Simulation summary

1. orthorhombic BaLaSiO₃N [Pnma]: r2SCAN atomic volume 14.8 Å³ per atom
2. monoclinic yttrium bismuth titanium oxide (Y₃BiTi₄O₁₄) [C2/c]: PBEsol bulk modulus K 191 GPa
3. TiV4MoO9 [P3]: HSE06 magnetic moment 0.13 μB/atom
4. orthorhombic silver tantalate (AgTaO₃) [Pnma]: r2SCAN magnetic moment 0.00 μB/atom
5. CsNb9C6Se6 [P-31m]: r2SCAN atomic volume 18.5 Å³ per atom
6. tetragonal CsGe₄Nb₁₆Te₁₆ [P4/m]: PBEsol atomic volume 28.3 Å³ per atom
7. orthorhombic hafnium zirconate (HfZrO₄) [P2₁2₁2₁], (111) slab: r2SCAN surface energy σ 1.64 J/m²
8. monoclinic LuV₃₁C₃₁H [C2/m]: r2SCAN shear modulus μ 204 GPa, Young's modulus 498 GPa